First-principles data

## La$_2$Ta$_3$Ge$_4$ (space group P2$_1$/c)
DFT (r2SCAN) results
heat of formation: -0.58 eV atom⁻¹

## HoAu (space group Pm-3m)
DFT (r2SCAN) results
heat of formation: -0.96 eV atom⁻¹

## Rb2Cd2TeSe2 (space group C2/m)
r²SCAN+rVV10 results
heat of formation: -0.95 eV atom⁻¹

## TaMnRuRh (space group F-43m)
DFT (r2SCAN) results
heat of formation: -0.52 eV atom⁻¹

## Mn2PtAu4 (space group C2/m)
DFT (r2SCAN) results
heat of formation: -0.30 eV atom⁻¹

## CsMo$_3$O$_8$ (space group P$\bar{3}$m1)
r²SCAN+U results
heat of formation: -2.08 eV atom⁻¹

## Zr$_2$PdZn$_6$ (space group P$\bar{3}$m1)
DFT (r2SCAN) results
heat of formation: -0.33 eV atom⁻¹

## V8Cr2Ir (space group C2/m)
DFT (r2SCAN) results
heat of formation: -0.21 eV atom⁻¹

## Sc$_7$Ir$_2$Se$_2$ (space group Imm2)
DFT (r2SCAN) results
heat of formation: -1.16 eV atom⁻¹

## MgCdPtO$_4$ (space group Imma)
DFT (r2SCAN) results
heat of formation: -1.53 eV atom⁻¹

## Mg$_4$RhPt$_3$ (space group I4/mmm)
DFT (r2SCAN) results
heat of formation: -0.82 eV atom⁻¹

## ZrSi$_2$ (space group Pnma)
DFT (r2SCAN) results
heat of formation: -0.59 eV atom⁻¹
observed: ZrSi2 (orthorhombic, Cmcm): formation enthalpy = -159.5 kJ/mol

## Ti$_3$NbN$_4$ (space group Pm$\bar{3}$m)
DFT (r2SCAN) results
heat of formation: -1.73 eV atom⁻¹

## Bi$_3$SnS$_6$ (space group P2$_1$/m)
r²SCAN+rVV10 results
heat of formation: -0.37 eV atom⁻¹

## TiMnRuGe (space group I$\bar{4}$m2)
DFT (r2SCAN) results
heat of formation: -0.45 eV atom⁻¹

## K3Pb2ZrS6 (space group C2/m)
r²SCAN+rVV10 results
heat of formation: -1.28 eV atom⁻¹